Computed values

## hydroxylated (101) face of α-cristobalite SiO2 with 4.9 OH nm⁻² present as single silanols, band of the bend of OH bonded to Si (mixed with the Si-O stretch of OH bonded to Si; motion of the slab's own bonds; the 2nd highest in wavenumber of 3 such; one mode per cell) at the reacting site after the step Ge-O-H* + HfCl4 → Ge-O-HfCl3* + HCl (earlier: GeCl4 binds at O-H and loses Cl as HCl, then H2O replaces the grafted group's Cl with OH, releasing HCl (three times)), cell area 1.6 nm²
rev-vdW-DF2 results
remark: such values missed their lab check in r2SCAN+rVV10; the product may have lower forms
wave number (harmonic): 964 cm⁻¹